* (111)-oriented Ag₃Ta surface in Pm3̄m, t_film = 4.8 Å: PBE electronic DOS in a window of about ±0.2 eV centered on the Fermi energy 1.333 states/eV per atom
* γ-MoC in P-6m2, (11-20) surface, 10.1 Å film: r2SCAN electronic DOS in a window of about ±0.2 eV centered on the Fermi energy 0.397 states/eV per atom
* LiAl3 in I4/mmm, (100) surface, 10.1 Å film: PBE electronic DOS in a window of about ±0.2 eV centered on the Fermi energy 0.397 states/eV per atom
* HfTiGe2Si2 in C2, (100) surface, 8.8 Å film: r2SCAN electronic DOS in a window of about ±0.2 eV centered on the Fermi energy 0.447 states/eV per atom
* AgLi₂Sn in Fm3̄m: PBE electronic DOS in a window of about ±0.2 eV centered on the Fermi energy 0.267 states/eV per atom, ⟨v_F⟩ 11.17 10⁵ m/s
* LiAg2 in P2/m: PBE electronic DOS in a window of about ±0.2 eV centered on the Fermi energy 0.249 states/eV per atom
* CIY in C2/m: PBE+D3(BJ) electronic DOS in a window of about ±0.2 eV centered on the Fermi energy 0.285 states/eV per atom
* MoS₄V in Pmma, freestanding sheet, 2-layer stack: r2SCAN electronic DOS in a window of about ±0.2 eV centered on the Fermi energy 0.495 states/eV per atom
* (0001)-oriented δ-Al₃Ni₂ surface, t_film = 9.8 Å: LDA electronic DOS in a window of about ±0.2 eV centered on the Fermi energy 0.255 states/eV per atom
* Se₄SnTa in P2/m: r2SCAN electronic DOS in a window of about ±0.2 eV centered on the Fermi energy 0.395 states/eV per atom
* (010)-oriented C₃HfTa₂ surface in Immm, t_film = 4.5 Å: optB88-vdW electronic DOS in a window of about ±0.2 eV centered on the Fermi energy 0.428 states/eV per atom
* Ag₂GaSn in P6̄m2: r2SCAN electronic DOS in a window of about ±0.2 eV centered on the Fermi energy 0.361 states/eV per atom
* PdPt, (101) film, about 11 Å thick ({111} on the underlying cubic axes): LDA electronic DOS in a window of about ±0.2 eV centered on the Fermi energy 1.998 states/eV per atom
* (111)-oriented face-centered cubic Ru surface, t_film = 6.6 Å: r2SCAN electronic DOS in a window of about ±0.2 eV centered on the Fermi energy 0.940 states/eV per atom
* δ′-NNb in P6₃/mmc: r2SCAN electronic DOS in a window of about ±0.2 eV centered on the Fermi energy 0.301 states/eV per atom, ⟨v_F⟩ 4.226 10⁵ m/s
* 1T-S₂Ta in P3̄m1, freestanding sheet, 4-layer stack: rev-vdW-DF2 electronic DOS in a window of about ±0.2 eV centered on the Fermi energy 0.501 states/eV per atom
* rock-salt AlAs in Fm-3m: PBE electronic DOS in a window of about ±0.2 eV centered on the Fermi energy 0.420 states/eV per atom, ⟨v_F⟩ 7.425 10⁵ m/s
* Ga₈PtZn, (010)-oriented slab, around 12 Å in thickness, indices relative to the ordered structure's axes, outermost Ga exchanged for Si: PBE electronic DOS in a window of about ±0.2 eV centered on the Fermi energy 0.386 states/eV per atom
* Ir₂P, (111)-oriented slab, about 10 Å thick, with nickel in place of the outermost iridium: PBE electronic DOS in a window of about ±0.2 eV centered on the Fermi energy 0.411 states/eV per atom
* CuAlTe2 in R-3m: PBEsol electronic DOS in a window of about ±0.2 eV centered on the Fermi energy 0.459 states/eV per atom, ⟨v_F⟩ 5.987 10⁵ m/s
* CMoW in P3m1: PBEsol electronic DOS in a window of about ±0.2 eV centered on the Fermi energy 0.463 states/eV per atom, ⟨v_F⟩ 6.595 10⁵ m/s, isotropic shear modulus μ (Hill approximation) 161.3 GPa, Young's modulus (Voigt–Reuss–Hill average) 413.0 GPa, C11 527.7 GPa, C12 153.7 GPa
* (001)-oriented Bi₂Ni surface in C2/m, t_film = 5.5 Å: PBE electronic DOS in a window of about ±0.2 eV centered on the Fermi energy 0.510 states/eV per atom
* Al₂Ge₂S₅ in P3̄m1: LDA (remark: doubtful) electronic DOS in a window of about ±0.2 eV centered on the Fermi energy 0.041 states/eV per atom
* (110)-oriented orthorhombic FeTe₂ surface, t_film = 11.9 Å: PBE (remark: doubtful) electronic DOS in a window of about ±0.2 eV centered on the Fermi energy 0.836 states/eV per atom